Simulation summary

Compound & Symmetry & Case & Theory & Remark & Result \\
\hline
4H-SiC & P63mc & Cr on Si's site, on the quasi-cubic site of Si, net spin 3 μB at charge -1 and 4 μB at charge -2 & DFT-r2SCAN & one charge would lose its carrier to a band & total mass-weighted distortion ΔQ (-1/-2) 0.59 amu^½ Å; max. atomic displacement, -1/-2 0.07 Å \\
gas-phase dissociative ionization e⁻ + Si(nPr)F3 → Si(nPr)F2 + F⁺ + 2 e⁻ & - & - & r²SCAN-D4//ωB97X-D3(BJ) & not checked against measurements & thermochemical onset at 0 K 24.41 eV \\
monoclinic ZrO$_2$ & P2$_1$/c, monoclinic & F$_\text{O}$–V$_\text{O}$ pair, charge 0, spin 1/2, on the O site with 4 Zr at a mean 2.21 Å and the O site with 3 Zr at a mean 2.09 Å, about C1 symmetry, nucleus: Zr with 7 O at 2.04 to 2.29 Å, 5.81 Å from the atom with the most spin & DFT-HSE06 & hardly checked against measurements for such a metal; the orbital term is left out, and may be large; the isotropic part lacks core polarization & ⁹¹Zr dipolar hyperfine term T (A∥ = a$_{iso}$ + 2T) 0.46 MHz \\
amorphous In-Ga oxide (In:Ga = 3:1) & - & Ga atom (bonded to 4 O; 3.57 Å from the defect) at an O vacancy (charge +2; the missing O was bonded to 2 In and 1 Ga; nearest metals In at 2.4 Å, In at 2.5 Å, Ga at 3.0 Å, In at 3.2 Å and Ga at 3.4 Å) & DFT-r2SCAN & such values missed their lab check; a learned potential made the glass & C_Q (e²qQ/h) of ⁷¹Ga 14.2 MHz; asymmetry η$_Q$ of the quadrupole coupling tensor 0.31 \\
bare Ru(0001) & - & reaction Hf(NMe2)4 → C8H23HfN4* + H* (by C-H scission; Hf(NMe2)4 = tetrakis(dimethylamido)hafnium) at a full inhibitor layer of HCOOH (bound by HCOOH → CHO2* + ½ H2; 7.6 per nm²), 1.57 nm² cell & r²SCAN+rVV10 & the inhibitors move aside, over an unknown barrier & Bader charge of the reacting Ru atom at the transition state 0.07 e; Bader charge of the reacting C atom at the transition state 0.59 e; Bader charge of the reacting H atom at the transition state -0.11 e \\
gaseous YMe2(OH) & - & name: hydroxodimethylyttrium & ωB97M-V without VV10//ωB97X-D3(BJ) & - & permanent electric dipole moment 2.33 D \\
fluorinated α-Al2O3(1-102), with 8.2 terminal F and 8.2 bridging F per nm² & - & etch step *AlF3 + HCl(g) → *AlF3-Cl + H (on 1 O) (HCl splitting its H-Cl bond), 1.22 nm² cell & r²SCAN+rVV10 & a surface atom is also pulled from its site; other bonds change too; the product isn't quite the equation's; the surface is metastable, as it has a lower form & vibrational zero-point correction to the product energy with respect to the infinitely separated reactants 0.16 eV \\
a-HfO$_2$ with an OH site density of 6.7 sites/nm² & - & reaction [C2H5O]* + HfI4 → I* + [C2H5O]HfI3 at a full inhibitor layer of ethanol (bound by EtOH + OH* → C2H5O* + H2O; 5.9 per nm²), less one molecule per cell,, 1.19 nm² cell & HSE06-D3(BJ)//r²SCAN+rVV10 & not checked against measurements; in the adsorbed product the ligand only bridges to the surface; one patch of a glass that a learned potential made & reaction energy from the separated reactants to the adsorbed products -1.96 eV \\
exchange reaction ZrCl$_4$(g) + Zn(C$_2$H$_5$)$_2$(g) → Zr(C$_2$H$_5$)Cl$_3$(g) + Zn(C$_2$H$_5$)Cl(g) & - & - & transition-state theory with Eckart tunneling on r²SCAN-D4//ωB97X-D3(BJ) & not checked against measurements; overstated, as the saddle lies below the reactants & log10 rate constant (cm3 molecule-1 s-1, 100 °C, high-P limit) -13.6; log10 rate constant (cm3 molecule-1 s-1, 200 °C, high-P limit) -14.0; log10 rate constant (cm3 molecule-1 s-1, 300 °C, high-P limit) -14.2; log10 rate constant (cm3 molecule-1 s-1, 400 °C, high-P limit) -14.3 \\
polar Pca2₁ Hf$_{0.5}$Zr$_{0.5}$O$_2$ with cation-site fractions of 12.5% Lu and 12.5% Ta & - & stress-free, one quasi-random Hf12Zr12Lu4Ta4O64 cell, uniform polarization reversal with the polar and spacer layers swapping roles & DFT (LDA) & the same calculation in r2SCAN+rVV10 missed its lab check; another path to the same state is lower; real films switch at far lower fields & intrinsic coercive field from the maximum slope of the switching path, forward 17.6 MV/cm; backward-switching intrinsic E$_c$, from the steepest gradient of the energy–polarization path 18.7 MV/cm \\
Sn in place of one Si atom 0.5 Å below the Si-terminated tetragonal MoSi2(112) surface & - & - & r²SCAN+rVV10 on rescaled rev-vdW-DF2 geometries & the same calculation in rev-vdW-DF2 missed its lab check on pure metals & E$_f$(Sn_Si) with μ_Sn from solid α-Sn and μ_Si from solid Si 0.19 eV; energy of segregation from the corresponding site 4.4 Å deep to this site (negative if favorable) -1.70 eV \\
3C-SiC (F-43m) with B on 3.12% of the C sites (1.5×10²¹ cm⁻³) & - & periodic array of neutral dopants, at the undoped r2SCAN lattice & DFT-r2SCAN & the same calculation in HSE06 missed its lab check & rigid-band optical mass change on switching on spin-orbit coupling (undoped host at the same hole concentration) 0.0 % \\
wurtzite AlN with Be on 8.33% of the cation sites and Hf on 8.33% of the cation sites & - & stress-free, one quasi-random Al40Be4Hf4N48 cell, single domain & DFT-r2SCAN & the same calculation in r2SCAN+rVV10 missed its lab check & piezoelectric tensor component d$_{33}$ 7.6 pm/V; piezoelectric tensor component d$_{31}$ -3.1 pm/V; piezoelectric tensor component d$_{15}$ -2.2 pm/V; d$_{33,f}$ with in-plane substrate clamping, along c 5.29 pm/V \\
hydroxylated bixbyite Y2O3(111), with 3.1 bridging OH per nm², after adsorbing 3.1 HF per nm² & - & 1.94 nm² cell & r²SCAN+rVV10 & a rebuilt layer, which a real surface needn't reach & E$_{VBM}$ − E$_{vac}$ for the upper half of the slab -5.21 eV; vacuum-referenced CBM projected on the upper half of the slab -1.02 eV \\
adsorbed AlI$_2$ on Al/Rh-terminated RhAl(110) & - & - & r²SCAN+rVV10//rev-vdW-DF2 & the same calculation in rev-vdW-DF2 missed its lab check; a pose with a barely broken bond is lower; some starts fell apart, so it may be short-lived & formation energy (reference species: Al(s), HI(g), H$_2$(g)) -4.31 eV \\
the reaction CH3C(CH2)CH2* → CH3C(CH)CH2* + H* on Mo(110) & - & - & RPBE//rev-vdW-DF2 & - & activation barrier relative to the adsorbed reactant 0.54 eV \\